Computed values

Crystal & Symmetry & Functional & Result \\
\hline
arupite (Ni3(PO4)2·8H2O) & - & r2SCAN+U+rVV10 & mean Bader charge on nickel atoms 1.40 e; mean Bader charge on hydrogen atoms 0.64 e; mean Bader charge on phosphorus atoms 3.86 e; mean Bader charge on oxygen atoms -1.38 e \\
Tl7SbSe6 & R3 & r2SCAN+rVV10 & mean Bader charge on thallium atoms 0.52 e; mean Bader charge on antimony atoms 0.94 e; mean Bader charge on selenium atoms -0.76 e \\
V2FeRuSb2 & Pm & r2SCAN meta-GGA & mean Bader charge on vanadium atoms 1.06 e; mean Bader charge on iron atoms -0.55 e; mean Bader charge on ruthenium atoms -1.10 e; mean Bader charge on antimony atoms -0.24 e \\
NiLaGe2 & Cmcm & r2SCAN meta-GGA & mean Bader charge on lanthanum atoms 1.51 e; mean Bader charge on nickel atoms -0.45 e; mean Bader charge on germanium atoms -0.53 e \\
AgTmFr2Cl6 & Fm-3m & r2SCAN+rVV10 & mean Bader charge on francium atoms 0.89 e; mean Bader charge on silver atoms 0.65 e; mean Bader charge on thulium atoms 2.11 e; mean Bader charge on chlorine atoms -0.76 e \\
C5H6OS & P21/c & r2SCAN+rVV10 & mean Bader charge on carbon atoms 0.10 e; mean Bader charge on hydrogen atoms 0.07 e; mean Bader charge on oxygen atoms -1.16 e; mean Bader charge on sulfur atoms 0.24 e \\
LiBaPO4 (lithium barium orthophosphate) & P31c & r2SCAN meta-GGA & mean Bader charge on lithium atoms 0.90 e; mean Bader charge on barium atoms 1.68 e; mean Bader charge on phosphorus atoms 3.86 e; mean Bader charge on oxygen atoms -1.61 e \\
Bi12Pd4Sr & Im-3 & r2SCAN+rVV10 & mean Bader charge on strontium atoms 1.39 e; mean Bader charge on palladium atoms -0.55 e; mean Bader charge on bismuth atoms 0.07 e \\
Ce5Sn3 & I4/mcm & r2SCAN meta-GGA & mean Bader charge on cerium atoms 1.05 e; mean Bader charge on tin atoms -1.75 e \\
Ga2PtMg2 & C2/m & r2SCAN meta-GGA & mean Bader charge on magnesium atoms 1.58 e; mean Bader charge on platinum atoms -2.14 e; mean Bader charge on gallium atoms -0.51 e \\
OsCs2Cl4F2 & I4/mmm & r2SCAN+rVV10 & mean Bader charge on cesium atoms 0.89 e; mean Bader charge on osmium atoms 1.82 e; mean Bader charge on chlorine atoms -0.57 e; mean Bader charge on fluorine atoms -0.66 e \\
Sn2Pd3Ba3 & Pnma & r2SCAN meta-GGA & mean Bader charge on barium atoms 1.20 e; mean Bader charge on palladium atoms -1.05 e; mean Bader charge on tin atoms -0.22 e \\